Computed values

Crystal	Space group	Functional	Result
K2Li2US4	C2/m	r²SCAN	K 3p orbital occupancy per atom 6.0; normalized first moment of the occupied K 3p projected density of states about the VBM -14.62 eV; U 6d orbital occupancy per atom 2.4; U 5f orbital occupancy per atom 2.9; normalized first moment of the occupied U 5f projected density of states about the VBM -1.13 eV; S 3p orbital occupancy per atom 4.9
triclinic C18H28CoF6O6	P-1	r²SCAN+rVV10 shifted to the HSE06 gap	principal refractive index at 589 nm (38° from a) 1.49; refractive index n for 589 nm light polarised at 27° to the c axis 1.60; principal refractive index at 589 nm (56° from a) 1.66
orthorhombic NiVB2	Pnma	r²SCAN	3d-projected local density of states at the Fermi level per eV per vanadium atom 0.85; 3d-projected local density of states at the Fermi level per eV per nickel atom 0.47; 2p-projected local density of states at the Fermi level per eV per boron atom 0.080
monoclinic Bi2NiSr	C2/m	r²SCAN+rVV10	width of the hyperbolic region 0.00 eV; average imaginary part of the interband relative permittivity (800–2500 nm) 23
MoRu3	Pmmn	r²SCAN	average imaginary part of the interband relative permittivity (800–2500 nm) 59
tetragonal Al3GaSr	I4mm	r²SCAN	EFG Vzz (Sr) 1.85 ×10²¹ V/m²; (Vxx − Vyy)/Vzz at the Sr site 0.00; magnitude of the Sr quadrupole coupling constant 13.6 MHz; position of the highest-frequency peak in the strontium NQR spectrum 2.27 MHz; EFG Vzz (Ga) -0.83 ×10²¹ V/m²; (Vxx − Vyy)/Vzz at the Ga site 0.00
La2Fe2Al	P4/mbm	r²SCAN	EFG Vzz (La) 10.7 ×10²¹ V/m²; (Vxx − Vyy)/Vzz at the La site 0.76; magnitude of the La quadrupole coupling constant 53.1 MHz; position of the highest-frequency peak in the lanthanum NQR spectrum 10.7 MHz; EFG Vzz (Fe) 2.26 ×10²¹ V/m²; (Vxx − Vyy)/Vzz at the Fe site 0.69
triclinic Np5LiS8	P1	r²SCAN	effective density of states in the valence band at room temperature 3e+20 cm⁻³; ΔE to next VB (same spin) 0.01 eV; depth of the opposite-spin valence-band top below the VBM 1.46 eV